Simulation summary

crystal; case; theory; remark; result
Ge(100)-(2×1) with every dimer capped by one SH and one H, the SH groups aligned on one side of the row; "Cl atom (in Cl3Ti; bonded to Ti; accepting an H bond from S; one of 3 alike) of the adsorbed product of the step S-H* + TiCl4 → S-TiCl3* + HCl, coverage 0.78 × 10¹⁴ cm⁻²"; r²SCAN ΔSCF on r²SCAN+rVV10 geometries; "its lab check passed, but had no case like this; the product may have lower forms; less sure, as electrons probably drifted into a level that the hole pulls down"; Cl 2p3/2 core-level binding energy (CLBE, from the surface's pre-adsorption vacuum level, aligned to one measured peak) 204.15 eV
bare α-Al2O3 (0001) substrate; "Cl atom (in Cl5W; bonded to W, and to Al of the surface; Cl-W 2.87 Å, Cl-surface Al 2.23 Å) of reacted WCl6 (split into Cl5OW (with O from the slab, on Al) and Cl (on Al)), coverage 0.73 × 10¹⁴ cm⁻²"; PBEsol ΔSCF on r²SCAN+rVV10 geometries; "its lab check passed, but had no case like this; other products may be lower"; Cl 2p3/2 core-level binding energy (CLBE, from the surface's pre-adsorption vacuum level, aligned to one measured peak) 203.85 eV
hydroxylated monoclinic HfO2(-111), with 2.3 terminal OH and 2.3 bridging OH per nm²; "Cl atom (in AlClHO; bonded to Al) of the adsorbed product of the step O-AlMeCl* + H2O → O-AlCl(OH)* + CH4 (earlier: AlMe2Cl monomer binds at O-H and loses Me as CH4), coverage 0.76 per nm²"; r²SCAN ΔSCF on r²SCAN+rVV10 geometries; "its lab check passed, but had no case like this; the product may have lower forms"; Cl 2p3/2 core-level binding energy (CLBE, from the surface's pre-adsorption vacuum level, aligned to one measured peak) 204.46 eV
bare C54-TiSi2(001); Cl atom (bonded to Ti of the surface) of reacted SiMeCl3 (split into CH3Cl2Si (on Si and Ti) and Cl (on Ti)), coverage 0.64 per nm²; PBEsol ΔSCF on r²SCAN+rVV10 geometries; "its lab check passed, but had no case like this; the thin slab distorts; the surface is metastable, as it has a lower form; other products may be lower"; Cl 2p3/2 core-level binding energy (CLBE, Fermi-level reference, aligned to one measured peak) 198.24 eV
bare W(110); "Cl atom (bonded to 3 W of the surface; one of 2 alike) of reacted SOCl2 (split into S (on W), O (on W) and 2 × Cl (on W)), coverage 0.88 per nm²"; PBEsol ΔSCF on r²SCAN+rVV10 geometries; "its lab check passed, but had no case like this; other products may be lower"; Cl 2p3/2 core-level binding energy (CLBE, Fermi-level reference, aligned to one measured peak) 199.67 eV
clean (010) surface of β-Ga2O3; Cl atom (bonded to 2 Ga of the surface) of reacted MoO2Cl2 (split into ClMoO2 (on Ga and O) and Cl (on Ga)), coverage 0.73 × 10¹⁴ cm⁻²; HSE06 ΔSCF on r²SCAN+rVV10 geometries; "its lab check passed, but had no case like this; the surface is metastable, as it has a lower form; other products may be lower"; Cl 2p3/2 core-level binding energy (CLBE, from the surface's pre-adsorption vacuum level, aligned to one measured peak) 205.33 eV
pristine rhodium (111) substrate; "Cl atom (bonded to Si, and to Rh of the surface; one of 3 alike) of intact adsorbed SiHCl3, coverage 1.01 × 10¹⁴ cm⁻²"; PBEsol ΔSCF on r²SCAN+rVV10 geometries; "its lab check passed, but had no case like this; at best metastable, as a reacted form is lower"; Cl 2p3/2 core-level binding energy (CLBE, Fermi-level reference, aligned to one measured peak) 200.27 eV
(0001) face of AlN with three quarters of its outermost aluminum atoms bound to OH and the remainder to H2O; "Cl atom (no bond to the surface; accepting 3 H bonds from O) of reacted HCl (split into Cl (with no bond to the surface) and H (on O)), coverage 1.00 × 10¹⁴ cm⁻²"; HSE06 ΔSCF on r²SCAN+rVV10 geometries; "its lab check passed, but had no case like this; the slab has an unscreened polarization field; the surface is metastable, as it has a lower form; the slab's own field lowers the top's lines by roughly 0.55 eV against the substrate's; other products may be lower"; Cl 2p3/2 core-level binding energy (CLBE, from the surface's pre-adsorption vacuum level, aligned to one measured peak) 202.56 eV